Calculations on MoCl$_{3}$ (molybdenum trichloride) (space group #221) (P = 1.5 GPa) with r2SCAN (remark: doubtful: two programs disagree under PBEsol) yield a reflectance R at λ = 589 nm of 34.28 % and an imaginary refractive index (589 nm) of 0.431.

Calculations on Hf2NbB4 (space group Immm) with r2SCAN yield a reflectance R at λ = 589 nm of 53.16 %, an index of refraction at 589 nm of 3.407, an index of refraction at 193 nm of 2.106 and an imaginary refractive index (193 nm) of 2.055.

When unstrained MgSiO3 (clinoenstatite) is measured, the refractive index is 1.654 (at 589 nm, single value for biaxial crystal). Calculations on akimotoite (MgSiO3) (space group R-3) (+1.5% biaxial strain in the (11-20) plane) with HSE06+BSE yield a reflectance R at λ = 589 nm of 8.102 %, an index of refraction at 589 nm of 1.796, an index of refraction at 193 nm of 2.101 and an imaginary refractive index (193 nm) of 0.000.

With PBEsol, we obtain for Mg$_{6}$Rh$_{2}$Pt (space group #164) (+2% biaxial (0001) strain at constant perpendicular cell length) a reflectance R at λ = 589 nm of 54.44 %, an index of refraction at 589 nm of 2.489, an imaginary refractive index (589 nm) of 3.111, an index of refraction at 193 nm of 0.971 and an imaginary refractive index (193 nm) of 1.493.

With PBEsol, we obtain for PdIn2F5 (space group P4/mmm) (+2% biaxial strain in the (001) plane, other dimensions held) (remark: doubtful: the k-mesh, or the interpolation on it, may be too coarse) a reflectance R at λ = 589 nm of 5.511 %, an index of refraction at 589 nm of 1.600 and an imaginary refractive index (589 nm) of 0.114.

Calculations on Cu2AgAsSeS3 (space group Cm) with PBEsol+D3(BJ) yield a reflectance R at λ = 589 nm of 32.02 %, an index of refraction at 589 nm of 3.349, an imaginary refractive index (589 nm) of 0.891, an index of refraction at 193 nm of 2.329 and an imaginary refractive index (193 nm) of 1.794.

With LDA, we obtain for TiRuAl$_{3}$ (space group #156) a reflectance R at λ = 589 nm of 52.04 %, an index of refraction at 589 nm of 3.175, an imaginary refractive index (589 nm) of 3.008, an index of refraction at 193 nm of 1.492 and an imaginary refractive index (193 nm) of 2.464.

With MS-PBEl, we obtain for Ti$_{4}$RuAu (space group #123) (+1.2% uniaxial strain parallel to [001]) a reflectance R at λ = 589 nm of 59.35 %, an index of refraction at 589 nm of 3.778, an imaginary refractive index (589 nm) of 3.788, an index of refraction at 193 nm of 1.154 and an imaginary refractive index (193 nm) of 2.402.

Calculations on Ti4TaCu5 (space group P4/mmm) with r2SCAN yield a reflectance R at λ = 589 nm of 50.32 %, an index of refraction at 589 nm of 2.302, an index of refraction at 193 nm of 1.360 and an imaginary refractive index (193 nm) of 2.073.

With PBEsol, we obtain for Co$_{4}$AuGa$_{5}$ (space group #123) a reflectance R at λ = 589 nm of 50.51 %, an index of refraction at 589 nm of 2.892, an imaginary refractive index (589 nm) of 2.868, an index of refraction at 193 nm of 2.157 and an imaginary refractive index (193 nm) of 2.679.

With r2SCAN, we obtain for Cs$_{2}$PtF$_{5}$ (space group #123) (in the unit cell of Fr$_{2}$PtF$_{5}$) (remark: doubtful: the k-mesh, or the interpolation on it, may be too coarse) a reflectance R at λ = 589 nm of 2.838 %, an index of refraction at 589 nm of 0.718 and an imaginary refractive index (589 nm) of 0.066.

With rev-vdW-DF2, we obtain for SnMoSe$_{4}$ (space group #8) (P = 2 GPa) a reflectance R at λ = 589 nm of 44.72 %, an index of refraction at 589 nm of 2.866, an imaginary refractive index (589 nm) of 2.407, an index of refraction at 193 nm of 1.176 and an imaginary refractive index (193 nm) of 2.239.